[r2SCAN+rVV10] C8H10N2O2 [P21]: shortest H–N bond length = 1.02 angstrom, shortest C–H bond length = 1.08 angstrom, shortest C–O bond length = 1.24 angstrom
[r2SCAN meta-GGA] Y6Pd2N [P21/c]: saturation magnetisation μ_0M_s = 0.043 T, spin polarisation P(EF) = -5 %
[r2SCAN meta-GGA] Sc₂Co₃Ru [R-3m]: average Bader charge of Sc = 1.50 e, average Bader charge of Co = -0.58 e, average Bader charge of Ru = -1.26 e
[r2SCAN meta-GGA] Zn₂InGa₅ [Immm]: interband imaginary permittivity ε″ at 3 eV = 9.3, interband imaginary permittivity ε″ at 5 eV = 1.9
[r2SCAN meta-GGA] Zn2GeSiAs4 [I-4]: Vzz(As) = -16.1 ×10²¹ V/m², EFG asymmetry parameter η at the As site = 0.82, As quadrupolar coupling magnitude = 121 MHz, highest NQR transition frequency for As = 67.1 MHz
[r2SCAN meta-GGA] Sc₄Sn₂N [I4/mmm]: atomic volume = 20.4 Å³ per atom
[r2SCAN+U] Sr₅Cr₃O₁₂F [P2₁]: fully spin-polarised energy range at the top of the valence band = 2.37 eV, E_CBM(opposite spin) − E_CBM = 0.88 eV
[r2SCAN+U] Rb2NiRh3F12 [R-3m]: Rb 4p orbital occupancy per atom = 6.0, centre of gravity of the occupied Rb 4p states with respect to the Fermi energy = -11.40 eV, Ni 3d orbital occupancy per atom = 8.1, centre of gravity of the occupied Ni 3d states with respect to the Fermi energy = -4.36 eV, Rh 4d orbital occupancy per atom = 7.2, centre of gravity of the occupied Rh 4d states with respect to the Fermi energy = -2.97 eV
[r2SCAN+rVV10] C₄H₁₆CoN₁₁O₃ [C2/c]: effective mass of holes in the [101] direction = 2.6 m_0
[r2SCAN meta-GGA] Ta5RuPt4 [P4/mmm]: Ta 5d orbital occupancy per atom = 4.0, centre of gravity of the occupied Ta 5d states with respect to the Fermi energy = -2.76 eV, Ru 4d orbital occupancy per atom = 7.3, centre of gravity of the occupied Ru 4d states with respect to the Fermi energy = -2.70 eV, Pt 5d orbital occupancy per atom = 8.8, centre of gravity of the occupied Pt 5d states with respect to the Fermi energy = -4.39 eV
[HSE06 hybrid DFT] SrSnOTe [Pnma]: calculated band gap = 1.55 eV
[r2SCAN+U] Sr2TiTaO6 [P4/mmm]: bulk modulus = 175 GPa
[r2SCAN meta-GGA] HfZr4N5 [I4/m]: DOS at EF = 0.32 per eV per atom
[r2SCAN + SOC] Ag₂MgScF₇ [Imm2]: r²SCAN energy gap with spin-orbit interaction = 2.44 eV
[r2SCAN+rVV10] InMo₃Te₃ [P6₃/m]: interband imaginary permittivity ε″ at 0.5 eV = 0.05, interband imaginary permittivity ε″ at 0.75 eV = 0.88, interband imaginary permittivity ε″ at 1 eV = 2.8, interband imaginary permittivity ε″ at 1.25 eV = 4.5, interband imaginary permittivity ε″ at 1.5 eV = 7.1, interband imaginary permittivity ε″ at 2 eV = 18
[r2SCAN meta-GGA] Ti₂WRu [P4/mmm]: Ti 3d orbital occupancy per atom = 2.8, centre of gravity of the occupied Ti 3d states with respect to the Fermi energy = -1.85 eV, W 5d orbital occupancy per atom = 5.1, centre of gravity of the occupied W 5d states with respect to the Fermi energy = -1.87 eV, Ru 4d orbital occupancy per atom = 7.4, centre of gravity of the occupied Ru 4d states with respect to the Fermi energy = -2.57 eV